Calculated properties

(101)-oriented BaNb4O6 surface (P4/mmm), terminated by a half layer of BaNb, with NbO2 beneath / DFT-r2SCAN / outer atoms move out from slab middle (Ba): -0.18 Å / outer atoms move out from slab middle (Nb): -0.27 Å
(0001)-oriented AgCu3O2 surface (R-3m), O-terminated, with AgCu3 beneath / DFT-r2SCAN / outer atoms move out from slab middle (O): 0.05 Å
(110)-oriented TeO2 surface (C2/c), O-terminated, with Te beneath / r²SCAN+rVV10 / outer atoms move out from slab middle (O): 0.06 Å
Sr5(PO4)3F (P63/m), (0001) surface, ending in half a plane of Sr over 3 O / DFT-r2SCAN / outer atoms move out from slab middle (Sr): -0.22 Å
Rb2HfF6 (P-3m1), (0001) surface, ending in Rb over 3 F / DFT-r2SCAN / outer atoms move out from slab middle (Rb): -0.20 Å
(110)-oriented Ho2Sn2O7 pyrochlore surface, terminated by a half layer of O, with a half layer of HoSn, a half layer of O and HoSnO3 beneath / DFT-r2SCAN / outer atoms move out from slab middle (O): -0.13 Å
(100)-oriented ScGe2TaO8 surface (I-4m2), O-terminated, with O and ScGe2TaO4 beneath / DFT-r2SCAN / outer atoms move out from slab middle (O): -0.13 Å
Ni(OH)2 (P-3m1), (01-13) surface, ending in H (out of NiH2) over O, NiH (out of NiH2) and O / r²SCAN+U+rVV10 / outer atoms move out from slab middle (H): -0.06 Å
(100)-oriented YRuB2 surface (Pnma), Y-terminated, with 2 B beneath / DFT-r2SCAN / outer atoms move out from slab middle (Y): -0.05 Å
MgS (R3m), (11-20) surface, ending in MgS over MgS / DFT-r2SCAN / outer atoms move out from slab middle (Mg): -0.35 Å / outer atoms move out from slab middle (S): 0.09 Å
(11-21)-oriented ScIr3B2 surface (P6/mmm), terminated by a half layer of Ir, with ScIr2B2 beneath / DFT-r2SCAN / outer atoms move out from slab middle (Ir): -0.60 Å
(10-11)-oriented rhombohedral SbI3 surface, I-terminated, with I and Sb beneath / r²SCAN+rVV10 / outer atoms move out from slab middle (I): 0.06 Å
(10-10)-oriented HfCoGa surface (P-62m), terminated by a half layer of HfCoGa, with Ga beneath / DFT-r2SCAN / outer atoms move out from slab middle (Ga): 0.16 Å / outer atoms move out from slab middle (Co): -0.13 Å / outer atoms move out from slab middle (Hf): -0.29 Å
(110)-oriented SrP3 surface (C2/m), Sr-terminated, with P beneath / DFT-r2SCAN / outer atoms move out from slab middle (Sr): -0.35 Å
(20-1)-oriented Zr2TiTe6 surface (C2/m), terminated by 3 Te, with Zr2Ti beneath / r²SCAN+rVV10 / outer atoms move out from slab middle (Te): 0.02 Å
Co3Ni (Pm-3m), (110) surface, ending in half a plane of Co over CoNi / DFT-r2SCAN / outer atoms move out from slab middle (Co): -0.16 Å
(0001)-oriented ScAuAl4Ge2 surface (R-3m), terminated by a half layer of Sc, with Ge beneath / DFT-r2SCAN / outer atoms move out from slab middle (Sc): -0.43 Å
(100)-oriented Zr2Co2In surface (P4/mbm), Zr-terminated, with Co beneath / DFT-r2SCAN / outer atoms move out from slab middle (Zr): -0.27 Å
KBrO4 (Pnma), (100) surface, ending in O (out of 3 O) over Br, 2 O (out of 3 O), K, O, O, K and 3 O / DFT-r2SCAN / outer atoms move out from slab middle (O): 0.04 Å
(110)-oriented CaZnSi2O6 clinopyroxene surface, terminated by O (out of SiO2), with SiO (out of SiO2) and O beneath / DFT-r2SCAN / outer atoms move out from slab middle (O): -0.40 Å
(100)-oriented FePdTeO6 surface (P42nm), O-terminated, with 2 O beneath / DFT-r2SCAN / outer atoms move out from slab middle (O): -0.01 Å
Sc3AsP2 (P-3m1), (10-10) surface, ending in Sc (out of ScP) over P (out of ScP) and ScAs / DFT-r2SCAN / outer atoms move out from slab middle (Sc): -0.47 Å
(10-1)-oriented YSc3O surface (P21/c), YSc2O-terminated, with Sc beneath / DFT-r2SCAN / outer atoms move out from slab middle (O): -0.36 Å / outer atoms move out from slab middle (Y): 0.20 Å
MgNbF6 (C2/m), (11-1) surface, ending in half a plane of F over F / DFT-r2SCAN / outer atoms move out from slab middle (F): 0.01 Å
K3NbS4 (Pnma), (010) surface, ending in K over S / r²SCAN+rVV10 / outer atoms move out from slab middle (K): -0.17 Å
(001)-oriented Ba2SiSe4 surface (P21/m), Ba-terminated, with Se beneath / r²SCAN+rVV10 / outer atoms move out from slab middle (Ba): -0.40 Å
PbSn3Te4 (Cmmm), (201) surface, ending in PbSn3Te4 over PbSn3Te4 / r²SCAN+rVV10 / outer atoms move out from slab middle (Te): 0.00 Å / outer atoms move out from slab middle (Sn): -0.15 Å / outer atoms move out from slab middle (Pb): -0.11 Å
(112)-oriented Zr6ON2 surface (Pnnm), Zr-terminated, with Zr and N beneath / DFT-r2SCAN / outer atoms move out from slab middle (Zr): -0.23 Å
(112)-oriented BiOS surface (I4/mmm), Bi-terminated, with S beneath / r²SCAN+rVV10 / outer atoms move out from slab middle (Bi): -0.40 Å
(010)-oriented Ba5Nb2O10 surface (Cmc21), terminated by a half layer of Ba, with a half layer of Ba and O beneath / DFT-r2SCAN / outer atoms move out from slab middle (Ba): -0.19 Å
(10-10)-oriented Zr6CO surface (P-31c), terminated by a half layer of Zr4O2, with Zr4C beneath / DFT-r2SCAN / outer atoms move out from slab middle (O): -0.53 Å
(01-1)-oriented BaCa2Ge3O9 surface (P-1), terminated by 2 O, with CaO beneath / DFT-r2SCAN / outer atoms move out from slab middle (O): -0.05 Å